*Hf(NH2)F → *Hf(NH2) + *F on the Hf/N-terminated HfN(100) facet
functional: rev-vdW-DF2
remark: this method missed its lab check
reaction barrier measured from the adsorbed reactant: 1.66 eV

gaseous SiH2(NH2)2, name: diaminosilane
functional: binary-encounter-Bethe (BEB) theory on G0W0 levels//ωB97X-D3(BJ)
remark: not checked against measurements
energy of the electron-impact ionisation cross-section maximum: 72 eV

adsorbed N2 on Si/Ti-terminated Ti5Si3(0001)
functional: detailed balance with unit sticking on optB88-vdW//rev-vdW-DF2
remark: the same calculation in rev-vdW-DF2 missed its lab check on binding energies; the program warned about an electronic state
log10(kd/s⁻¹) for desorption at 200 °C: -8.4
log10(kd/s⁻¹) for desorption at 300 °C: -4.1
log10(kd/s⁻¹) for desorption at 400 °C: -1.0

extra gallium atom in compacted amorphous SiO2, for q = 0, averaged over cells with only the lowest-energy site of each counted
functional: r²SCAN+rVV10 on r²SCAN geometries
remark: not checked against measurements; the glass is a bond-switching model
E_sol (ref. bulk Ga): 2.39 eV
solution energy relative to an isolated Ga atom: -0.64 eV

interstitial O in the Si4O5N2/Si(001) interface region, on the a-Si4O5N2 side, 0.1 Å from interface 1, bonds to Si: 2 at charge 0, 2 at charge -2
functional: r2SCAN meta-GGA
remark: one site in one model; its rebonding leaves an atom further out short of a bond; the same calculation in HSE06 missed its lab check
effective Hubbard correlation energy U of the defect at charge -1: -3.00 eV

bare (101) surface of anatase TiO2, surface Ti atom (bonded to 5 O, and to N of the adsorbate; 0.7 Å below the adsorbate-free surface's top heavy atom) beside intact adsorbed HNMe2, coverage 0.86 × 10¹⁴ cm⁻²
functional: HSE06 ΔSCF on r²SCAN+rVV10 geometries
remark: its calibration, in a metal, may not carry over; less sure for a transition metal in a compound
binding energy Eb of the titanium 2p3/2 level with respect to the vacuum level of the surface without adsorbates (calibrated to one measured line): 463.59 eV

Ni (Fm-3m), shear plane (110), shear direction [001], remaining stresses zero
functional: DFT (PBEsol)
remark: past the first instability in PBEsol
cell magnetic moment M_tot (1 atoms, 32.4% shear strain): 0.61 μB
cell magnetic moment M_tot (1 atoms, 33.2% shear strain): 0.61 μB
cell magnetic moment M_tot (1 atoms, 35% shear strain): 0.61 μB

wurtzite GaN (P6_3mc), As-N pair (As_N–N_i), total magnetic moment 0 μB for q = +3 and 1 μB for q = +2
functional: DD-r²SCAN
remark: it has rearranged away from the named sites; one charge is never the lowest (negative U); one vibration describes it poorly; such barriers missed their lab check, and real ones can be far lower
classical hole capture barrier at charge +2 from the configuration coordinate diagram: 0.00 eV